| crystal | space group | case | functional | remark | result |
|---|---|---|---|---|---|
| Ir2Ba4O9 | No. 164 | (01-12) face, terminated by half a plane of O over Ir, 2 O and BaO | r2SCAN meta-GGA | - | surface energy 0.50 J/m2 |
| Sc3Cu2CsTe6 | No. 12 | (010) face, terminated by Sc3Cu2CsTe6 over Sc3Cu2CsTe6 | r2SCAN+rVV10 | - | tensile surface stress averaged over directions 0.1 N/m |
| Bi2CaO4 | No. 12 | O interstitial | HSE06 hybrid DFT | - | transition level above valence band (+2/0) 0.93 eV; transition level below conduction band (+2/0) 1.98 eV; transition level above valence band (0/-1) 1.28 eV; transition level below conduction band (0/-1) 1.63 eV; transition level above valence band (-1/-2) 1.47 eV; transition level below conduction band (-1/-2) 1.44 eV |
| ordered Ga0.25Al1.75O3 | No. 148 | H in an interstitial position | DD-RSH-CAM | further charges may be stable | transition level above valence band (+1/-1) 6.60 eV; transition level below conduction band (+1/-1) 2.78 eV |